DFT results

Calculations on the (100) surface plane of intermetallic ZrPt2In7 (I4/mmm) with r²SCAN yield a surface formation energy of 0.85 J/m².
With r²SCAN, we obtain for the (101) surface plane of niobium iron phosphide Nb4FeP (I422) a surface formation energy of 2.49 J/m².
Calculations on the (017) surface of HfTa2B4 (Immm) with r²SCAN yield a surface formation energy of 3.55 J/m².
With r²SCAN, we obtain for the (112) surface plane of nickel aluminum germanide Ni6AlGe (P4/mmm) a surface formation energy of 1.95 J/m².
With r²SCAN, we obtain for the (113) surface plane of CeMg2Si2-type BaPd2As2 a surface formation energy of 0.71 J/m².
Calculations on the (10-11) surface plane of niobium chromium silicide NbCrSi (P-62m) with r²SCAN yield a surface formation energy of 2.45 J/m².
Calculations on the (011) surface plane of intermetallic WNi (P2_1/m) (spin polarization neglected) with r²SCAN yield a surface formation energy of 3.09 J/m².
With r²SCAN, we obtain for the (110) surface plane of copper gallium sulfide Cu2GaS3 (Cc) a surface formation energy of 0.60 J/m².
Calculations on the (111) surface plane of intermetallic Hf4NiGa (P4/mcc) with r²SCAN yield a surface formation energy of 2.10 J/m².
Calculations on the (100) surface plane of BiGa15Te8Se32 (I-4) with r²SCAN yield a surface formation energy of 0.23 J/m².
With r²SCAN, we obtain for the (100) surface plane of Ca2ZnAsN (P4/mmm) a surface formation energy of 0.85 J/m².
Calculations on the (113) surface plane of intermetallic Nb3Mo (P4/mmm) with r²SCAN yield a surface formation energy of 2.72 J/m².
With r²SCAN, we obtain for the (111) surface plane of lead hafnium zirconium oxide Pb2HfZrO6 (Cm) a surface formation energy of 1.18 J/m².
With r²SCAN, we obtain for the (101) surface plane of alpha′-europium orthosilicate a surface formation energy of 0.74 J/m².
With r²SCAN, we obtain for the (210) surface plane of intermetallic W2Al (P4_2/mnm) a surface formation energy of 2.86 J/m².
Calculations on the (121) surface plane of copper indium aluminum selenide Cu2InAlSe4 (I-4) with r2SCAN+rVV10 (remark: may be polar) yield a surface formation energy of 0.71 J/m².
With r²SCAN, we obtain for the (102) surface plane of BaZnAsF (P4/nmm) a surface formation energy of 0.49 J/m².
With r²SCAN, we obtain for the (120) surface plane of intermetallic Y11Ni4In9 (Cmmm) a surface formation energy of 1.18 J/m².
Calculations on the (310) surface plane of intermetallic Ni4Pt5 (C2/m) with r2SCAN+rVV10 yield a surface formation energy of 2.10 J/m².
Calculations on the (10-1) surface of BeSnAsP (Cc) with r2SCAN+rVV10 yield a surface formation energy of 1.10 J/m².
Calculations on the (21-30) surface plane of Hf5Ge3B (P6_3/mcm) with r²SCAN yield a surface formation energy of 1.93 J/m².
With r²SCAN, we obtain for the (20-1) surface plane of intermetallic Mg8Tl (C2/m) a surface formation energy of 0.62 J/m².
Calculations on the (010) surface plane of Tl2SeS (Fmmm) with r2SCAN+rVV10 yield a surface formation energy of 0.31 J/m².
Calculations on the (331) surface of Ni2VAl (Fm-3m) (no spin) with r²SCAN yield a surface formation energy of 2.27 J/m².